Task: estimate the rev-vdW-DF2 result for SiH3(NMe2) adsorbed on Ru(0001), with a full layer of H in fcc hollows (non-dissociative adsorption, θ = 0.99 nm⁻²).
Answer: shortest bond from adsorbate Si to surface Ru 2.40 Å

Q: What does rev-vdW-DF2 give for SiH3I on the Ru/Si-terminated CsCl-type RuSi(110) surface (remark: a pose with a barely broken bond is lower; some starts fell apart, so it may be short-lived)?
A: The shortest bond from adsorbate Si to surface Ru is 2.43 Å, the shortest bond from adsorbate H to surface Ru is 1.68 Å, the longest Si-H bond length within the adsorbate is 1.82 Å and the Si-I bond length within the adsorbate is 2.50 Å.

Task: estimate the r2SCAN+rVV10 result for SiH2 on the bare RuAl(110) surface (non-dissociative adsorption, θ = 1.00 nm⁻²) (remark: at best metastable, as a reacted form is lower in r2SCAN+rVV10).
Answer: shortest bond from adsorbate Si to surface Ru 2.39 Å and largest change in Si-H bond length on adsorption -0.022 Å